Calculated properties

Crystal; Space group; Theory; Result; measured
MnGa2F6; Pnma; r2SCAN+U; "maximum atomic magnetic moment μ_max 4.24 μB; Js 0.00 T; energy of the lowest non-ferromagnetic order relative to the ferromagnetic state -2 meV per magnetic atom"; -
Cu3AsS4; P-43m; DFT (r2SCAN); "shear modulus μ 31 GPa; elastic modulus 83 GPa"; Cu3AsS4 (phase not stated): shear modulus = 47.5 GPa (298 K, ultrasound), Young's modulus = 132 GPa (298 K)
Mn2CuB2; Cmmm; DFT (r2SCAN); average volume per atom 9.6 Å³/atom; -
CaMgGeO4; Pnma; hybrid DFT (HSE06); calculated lowest direct bandgap 5.56 eV; -